DFT results

HSE06+D3 run on chalcopyrite MgGeP2 finished: average volume per atom = 21.2 Å3/atom
PBE0 run on orthorhombic BaY2O4 (Pnma, #62) finished: high-frequency dielectric constant = 3.80, lowest optical phonon frequency ω_opt(Γ) = 55 cm-1, highest optical phonon frequency for q → 0 including the nonanalytic term = 590 cm-1
HISS run on tetragonal Ga2Se3 (I4_1md, #109) finished: calculated electronic band gap at the HISS level = 3.17 eV, calculated smallest vertical gap relative to the band gap Eg, both from HISS = 0.00 eV [experiment: Ga2Se3 (β, Cc): band gap = 2.04 eV (77 K, indirect, electroabsorption)]
r2SCAN run on rhombohedral Li3CuF6(11-20) slab (R-3, #148) finished: surface formation energy = 0.43 J m-2
r²SCAN+rVV10, from the optical spectrum run on tetragonal PbLa2O2 (I4/mmm, #139) finished: intraband plasma energy ħω_p = 4.23 eV
HSE06+D3 run on tetragonal AgZn2AlTe4 (I-42m, #121) finished: calculated band gap Eg = 2.21 eV
r2SCAN run on Sc3ZrN3 (C2/m) finished: shear modulus μ = 117 GPa
strained cells' stresses (r²SCAN+rVV10) run on orthorhombic As2Se3 (Pnma, #62) finished: longitudinal elastic stiffness given to AMSET = 38 GPa
r2SCAN run on Ti3GeO8 (Amm2) finished: algebraically smallest principal piezoelectric strain constant under a polar-axis field = -9.2 pC/N, maximum thickness-shear mode (TSM) coupling k² = 10.9 %, largest thin-film transverse piezoelectric coefficient e31,f = 3.28 C/m2, maximum piezoelectric energy-harvesting FOM (e31,f)²/(ε_0ε_r) = 16.6 GPa
r2SCAN run on tetragonal RuZn (P4/nmm, #129) finished: volumetric mass density = 10.23 g/cm³, energy relative to the most stable decomposition products = 44 meV atom⁻¹, E_coh per atom = 3.96 eV/atom, N(EF) = 0.37 per eV per atom
r²SCAN+rVV10 run on orthorhombic ZnBe2Se3 (Imm2, #44) finished: shear modulus μ = 46 GPa, Young's modulus (Y) = 114 GPa
r2SCAN run on tetragonal Ti2Sn3O10 (P-42_1m, #113) finished: magnetization M = 0.00 μB per atom
r2SCAN run on monoclinic InAlTe3 (Cc, #9) finished: phononic thermal conductivity κph parallel to the crystallographic a axis at 300 K from the BTE at the r2SCAN level = 2.60 W/(m·K), BTE-calculated b-direction phonon thermal conductivity κph at 300 K in r2SCAN = 1.91 W/(m·K), lattice contribution to the c-axis thermal conductivity at 300 K from Boltzmann transport theory at the r2SCAN level = 3.01 W/(m·K), Λ50 at 300 K (phonon BTE, r2SCAN) = 74.4 nm, average lattice thermal conductivity κL at 300 K without isotope scattering (Boltzmann transport equation, r2SCAN) = 2.48 W/(m·K), four-phonon contribution to the total scattering rate of heat-carrying phonons at 300 K (BTE, r2SCAN) = 11.6 %
r2SCAN run on hexagonal Ca3GeO5 (P6_3mc, #186) finished: LTC in the direction of easiest heat flow at 300 K from the phonon Boltzmann equation at the r2SCAN level = 4.37 W/(m·K)
HSE06 run on rhombohedral ordered Ga1.5Al0.5O3 (R-3, #148) finished: lattice thermal conductivity along the most conductive direction at 300 K from the Boltzmann transport equation with HSE06 = 14.15 W/(m·K)
r²SCAN+rVV10 run on PtAsP (P213) finished: enthalpy of formation = -0.68 eV/atom